{"formula": "hexagonal V2AlC", "sg": "P63/mmc", "case": "chlorine trapped by the aluminum vacancy, Cl at a site neighboring 3 V", "xc": "r2SCAN", "remark": "not checked against measurements", "interstitial Cl–vacancy binding energy without zero-point correction (positive = attractive) [eV]": 3.75, "binding energy E_b between the vacancy and the Cl interstitial (zero-point vibrations included, positive if binding is favourable) [eV]": 3.77}
{"formula": "IrSi", "sg": "Pnma", "case": "Cl trapped at a vacancy of Ir, Cl next to 4 Si and 1 Ir", "xc": "RPBE on rescaled r2SCAN geometries", "remark": "not checked against measurements; the small cell strains the interstitial, raising its energy", "interstitial Cl–vacancy binding energy without zero-point correction (positive = attractive) [eV]": 3.21, "E_b(Cl–vacancy) for interstitial Cl (positive = bound, incl. r²SCAN ZPE) [eV]": 3.22}